According to HSE12s, a neutral Al vacancy in MgAu8Al2 (P-1) (33-atom cell) has an electronic DOS in a window of about ±0.4 eV centered on the Fermi energy of 0.236 states/eV per atom.